First-principles data

With PBEsol, we obtain for Al4PAs2Sb in #25 a volume of 24 Å³ per atom. Calculations on Cs4MgAs2Cl12 in #166 (+1% biaxial strain parallel to (10-10)) with PBEsol yield a volume of 29 Å³ per atom.